r2SCAN predicts that Ca4PdCu (C2/c) has a bandwidth of hyperbolic dispersion of 0.00 eV and a ⟨ε2^inter⟩ (800–2500 nm) of 36.